First-principles data

- α-cristobalite SiO2(101) with 4.9 single silanols per nm², band of the Si-O stretch of OH bonded to Si (mixed with the motion of the slab's own bonds; 3 modes per cell) at the reacting site after the step Ga-O-H* + HfCl4 → Ga-O-HfCl3* + HCl (earlier: GaMe3 binds at O-H and loses Me as CH4, then H2O replaces the grafted group's Me with OH, releasing CH4 (twice)), 1.6 nm² cell: rev-vdW-DF2 (remark: such values missed their lab check in r2SCAN+rVV10; the product may have lower forms) intensity-weighted mean harmonic frequency 935 cm⁻¹
- (0001) surface of β-Si3N4 bearing 6.0 NH2 and 6.0 NH per square nanometer, band of the Si-N stretch of NH bonded to Hf and Si (mixed with the motion of the slab's own bonds; twist of NH2 bonded to Hf and Si; 2 modes per cell) at the reacting site before the step N-Hf(NH2)(NMe2)2* + NH3 → N-Hf(NH2)2(NMe2)* + HNMe2 (earlier: Hf(NMe2)4 binds at N-H and loses NMe2 as HNMe2, then NH3 replaces the grafted group's NMe2 with NH2, releasing HNMe2), 1.5 nm² cell: DFT (PBEsol) (remark: such values missed their lab check in r2SCAN+rVV10) intensity-weighted mean harmonic frequency 865 cm⁻¹
- bare monoclinic HfO2(-111), band of the antisymmetric C-H stretch of CH3 bonded to Si (5 modes per cell) at the reacting site after the step SiMe3Cl → SiMe3* + Cl*, 1.3 nm² cell: r2SCAN+rVV10 (remark: such values missed their lab check in r2SCAN+rVV10; the product may have lower forms) intensity-weighted mean harmonic frequency 3091 cm⁻¹, Morse-corrected vibrational frequency 2963 cm⁻¹, harmonic wavenumber ν̃ of the deuterated analogue (D instead of H) 2286 cm⁻¹
- otherwise H-covered Si(001)-2×1, band of the twist of GeH2 bonded to two Ge (one mode per cell) at the reacting site after the step Ge2H6(g) → Ge2H5* + H* (at the two atoms of one dimer (bare Si and bare Ge)), 2.4 nm² cell: rev-vdW-DF2 (remark: the product may have lower forms) ν̃_harm 604 cm⁻¹